DFT results

1. LaTaO4 (space group P4/nbm): HSE06 theoretical band gap 5.92 eV
2. La2MgPtO6 (space group P21/c): HSE06 theoretical band gap 3.90 eV
3. La2Fe2P2N (space group C2/m): r2SCAN theoretical band gap 0.00 eV
4. Sc3BO6 (space group Cmc2_1, orthorhombic): DD-RSH-CAM theoretical band gap 7.11 eV